{"formula": "Si₃₆N₂₂C₂₈H₅₄ model of a-SiCN:H at 39 at% H", "case": "reaction Si-N + HF → Si-F + H-N of one molecule with one Si-N bond, at one 1.77 Å bond picked as typical, with the attacked Si bonded to 1 N and 3 C, and the leaving N to 3 Si at angles of 113° and 119° to the bond, in the product", "xc": "r2SCAN+rVV10", "remark": "the glass is a bond-switching model", "Bader charge of the attacked Si [e]": 2.89, "Bader charge of the leaving N [e]": -2.01, "Bader charge of the molecule's F [e]": -0.87, "Bader charge of the transferred H [e]": 0.47}
{"formula": "Si₂₂C₂₂O₃₃H₆₆ model of organosilicate glass (SiCOH) with a methyl-to-silicon ratio of 1", "case": "reaction Si-O + H2O → Si-OH + H-O of one molecule with one Si-O bond, at one 1.65 Å bond picked for a low transition state and for a low product, with the attacked Si bonded to 3 O and 1 C, and the leaving O to 2 Si at an angle of 128° to the bond, in the product", "xc": "r2SCAN+rVV10", "remark": "the glass is a bond-switching model", "Bader charge of the attacked Si [e]": 3.14, "Bader charge of the leaving O [e]": -1.50, "Bader charge of the molecule's O [e]": -1.46, "Bader charge of the transferred H [e]": 0.68}
{"formula": "amorphous SiOCN (hydrogen content 11 at.%, cell composition Si₄₀O₄₀N₁₈C₁₀H₁₄)", "case": "reaction Si-N + H2O → Si-OH + H-N of one molecule with one Si-N bond, at one 1.72 Å bond picked as typical, with the attacked Si bonded to 2 O and 2 N, and the leaving N to 3 Si at angles of 122° and 127° to the bond, with the molecule beside it, before it reacts", "xc": "r2SCAN+rVV10", "remark": "the glass is a bond-switching model", "Bader charge of the attacked Si [e]": 3.18, "Bader charge of the leaving N [e]": -2.30, "Bader charge of the molecule's O [e]": -1.27, "Bader charge of the transferred H [e]": 0.64}
{"formula": "hydrogenated amorphous silicon carbide (a-SiC:H, 42 at.% H, Si₄₀C₄₄H₆₀ cell)", "case": "reaction Si-C + NH3 → Si-NH2 + H-C of one molecule with one Si-C bond, at one 1.91 Å bond picked as typical, with the attacked Si bonded to 4 C, and the leaving C to 1 H and 3 Si at angles of 107°, 111° and 115° to the bond, before the molecule comes", "xc": "r2SCAN+rVV10", "remark": "the glass is a bond-switching model", "Bader charge of the attacked Si [e]": 2.74, "Bader charge of the leaving C [e]": -2.11}
{"formula": "porous OSG (SiCOH) with CH3/Si = 2/3 (Si₂₇C₁₈O₄₅H₅₄ cell)", "case": "reaction Si-O + H2O → Si-OH + H-O of one molecule with one Si-O bond, at one 1.63 Å bond picked as typical, with the attacked Si bonded to 3 O and 1 C, and the leaving O to 2 Si at an angle of 134° to the bond, before the molecule comes", "xc": "r2SCAN+rVV10", "remark": "the glass is a bond-switching model", "Bader charge of the attacked Si [e]": 3.15, "Bader charge of the leaving O [e]": -1.64}
{"formula": "Si₅₂N₅₆H₁₆ model of Si-rich a-SiN:H with 13% hydrogen content", "case": "reaction Si-Si + HF → Si-F + H-Si of one molecule with one Si-Si bond, at one 2.44 Å bond picked for a low product, with the attacked Si bonded to 3 N and 1 Si, and the leaving Si to 3 N and 1 Si at angles of 90°, 114° and 119° to the bond, before the molecule comes", "xc": "r2SCAN+rVV10", "remark": "the glass is a bond-switching model", "Bader charge of the attacked Si [e]": 2.32, "Bader charge of the leaving Si [e]": 2.27}
{"formula": "amorphous SiOₓ with x = 1.5 (modelled as Si44O66)", "case": "reaction Si-Si + NH3 → Si-NH2 + H-Si of one molecule with one Si-Si bond, at one 2.42 Å bond picked for a low transition state, with the attacked Si bonded to 2 O and 2 Si, and the leaving Si to 2 O and 2 Si at angles of 102°, 111° and 117° to the bond, before the molecule comes", "xc": "r2SCAN+rVV10", "remark": "the glass is a bond-switching model", "Bader charge of the attacked Si [e]": 1.64, "Bader charge of the leaving Si [e]": 1.68}
{"formula": "Si₃₂C₁₆O₄₈H₃₂ model of organosilicate glass (SiCOH) in which one bridge in four is CH₂", "case": "reaction Si-C + H2O → Si-OH + H-C of one molecule with one Si-C bond, at one 1.84 Å bond picked for a low transition state, with the attacked Si bonded to 2 O and 2 C, and the leaving C to 2 H and 2 Si at angles of 105°, 113° and 122° to the bond, before the molecule comes", "xc": "r2SCAN+rVV10", "remark": "the glass is a bond-switching model", "Bader charge of the attacked Si [e]": 3.03, "Bader charge of the leaving C [e]": -1.46}
{"formula": "amorphous silicon oxycarbide with 9% C and no H (modelled as Si42C10O64)", "case": "reaction Si-O + HF → Si-F + H-O of one molecule with one Si-O bond, at one 1.6 Å bond picked as typical, with the attacked Si bonded to 3 O and 1 C, and the leaving O to 2 Si at an angle of 131° to the bond, at the transition state", "xc": "r2SCAN+rVV10", "remark": "the glass is a bond-switching model; the attacked bond doesn't fully break; a higher saddle may lie on the way", "Bader charge of the attacked Si [e]": 3.12, "Bader charge of the leaving O [e]": -1.53, "Bader charge of the molecule's F [e]": -0.84, "Bader charge of the transferred H [e]": 0.69}
{"formula": "a-SiO₂ with OH:Si = 1:6 (Si₃₆O₇₅H₆ cell)", "case": "reaction Si-OH + H2 → Si-H + H2O of one molecule with one Si-OH bond, at one 1.6 Å bond picked for a low product, with the attacked Si bonded to 4 O, and the leaving O to 1 H and 1 Si at an angle of 118° to the bond, in the product", "xc": "r2SCAN+rVV10", "remark": "the glass is a bond-switching model", "Bader charge of the attacked Si [e]": 3.12, "Bader charge of the molecule's attacking H [e]": -0.65}
{"formula": "Si₄₆N₃₂C₂₆H₂₈ model of a-SiCN:H at 21 at% H", "case": "reaction Si-H + H2O → Si-OH + H2 of one molecule with one Si-H bond, at one 1.46 Å bond picked as typical, with the attacked Si bonded to 1 H and 3 N, and the leaving H to 1 Si, in the product", "xc": "r2SCAN+rVV10", "remark": "the glass is a bond-switching model", "Bader charge of the attacked Si [e]": 3.12, "Bader charge of the molecule's O [e]": -1.49}
{"formula": "a-Si:H (10% H, H₁₂Si₁₀₈ cell)", "case": "reaction Si-Si + H2O → Si-OH + H-Si of one molecule with one Si-Si bond, at one 2.34 Å bond picked as typical, with the attacked Si bonded to 4 Si, and the leaving Si to 4 Si at angles of 106°, 106° and 109° to the bond, in the product", "xc": "r2SCAN+rVV10", "remark": "a learned potential made the glass; other bonds change too", "Bader charge of the attacked Si [e]": 0.90, "Bader charge of the leaving Si [e]": 0.17, "Bader charge of the molecule's O [e]": -1.48, "Bader charge of the transferred H [e]": -0.73}
{"formula": "fluorosilicate glass (SiOF) with 7% F (modelled as Si36F8O68)", "case": "reaction Si-F + HF → Si-F + HF of one molecule with one Si-F bond, at one 1.58 Å bond picked for a low transition state, with the attacked Si bonded to F at 1.58, O at 1.60, O at 1.61 and O at 1.61 Å, and the leaving F to Si at 1.58 Å, the 2nd of 2 such, before the molecule comes", "xc": "r2SCAN+rVV10", "remark": "the glass is a bond-switching model", "Bader charge of the attacked Si [e]": 3.28, "Bader charge of the leaving F [e]": -0.85}
{"formula": "bond-switching model of amorphous SiO₂ at normal density", "case": "reaction Si-O + NH3 → Si-NH2 + H-O of one molecule with one Si-O bond, at one 1.64 Å bond picked for a low product, with the attacked Si bonded to 4 O, and the leaving O to 2 Si at an angle of 143° to the bond, in the product", "xc": "r2SCAN+rVV10", "remark": "the glass is a bond-switching model", "Bader charge of the attacked Si [e]": 3.22, "Bader charge of the leaving O [e]": -1.51, "Bader charge of the molecule's N [e]": -1.67, "Bader charge of the transferred H [e]": 0.67}
{"formula": "amorphous SiO_x (x = 1.75) in a supercell of composition Si₄₀O₇₀", "case": "reaction Si-O + HF → Si-F + H-O of one molecule with one Si-O bond, at one 1.62 Å bond picked as typical, with the attacked Si bonded to 4 O, and the leaving O to 2 Si at an angle of 135° to the bond, before the molecule comes", "xc": "r2SCAN+rVV10", "remark": "the glass is a bond-switching model", "Bader charge of the attacked Si [e]": 3.27, "Bader charge of the leaving O [e]": -1.63}
{"formula": "amorphous SiBCN with 8% H (modelled as Si28B24N54C8H10)", "case": "reaction Si-C + HF → Si-F + H-C of one molecule with one Si-C bond, at one 1.82 Å bond picked for a low transition state, with the attacked Si bonded to 3 N and 1 C, and the leaving C to 1 B and 2 Si at angles of 106° and 133° to the bond, before the molecule comes", "xc": "r2SCAN+rVV10", "remark": "the glass is a bond-switching model", "Bader charge of the attacked Si [e]": 3.04, "Bader charge of the leaving C [e]": -2.58}
{"formula": "phosphosilicate glass (PSG) with P:Si = 1:8 (Si₃₂P₄O₇₄ model)", "case": "reaction Si-O + HBr → Si-Br + H-O of one molecule with one Si-O bond, at one 1.63 Å bond picked for a low product, with the attacked Si bonded to 4 O, and the leaving O to 2 Si at an angle of 137° to the bond, before the molecule comes", "xc": "r2SCAN+rVV10", "remark": "the glass is a bond-switching model", "Bader charge of the attacked Si [e]": 3.26, "Bader charge of the leaving O [e]": -1.63}
{"formula": "amorphous Si3N4", "case": "reaction Si-N + H2 → Si-H + H-N of one molecule with one Si-N bond, at one 1.79 Å bond picked for a low transition state, with the attacked Si bonded to 4 N, and the leaving N to 3 Si at angles of 108° and 123° to the bond, in the product", "xc": "r2SCAN+rVV10", "remark": "a learned potential made the glass", "Bader charge of the attacked Si [e]": 2.93, "Bader charge of the leaving N [e]": -1.96, "Bader charge of the molecule's attacking H [e]": -0.67, "Bader charge of the transferred H [e]": 0.44}